Task: estimate the r²SCAN+rVV10 result for CaTiO3 in the perovskite structure with 6 Ba and 6 Hf substituting for Ca and Ti, respectively, per 8 f.u. (stress-free P1 structure, one SQS configuration, axes of the pseudocubic cell with a ≤ b ≤ c) (remark: not checked against measurements).
Answer: cell length a 4.083 Å, cell length b 4.088 Å, cell length c 4.116 Å and V/f.u. 68.71 Å3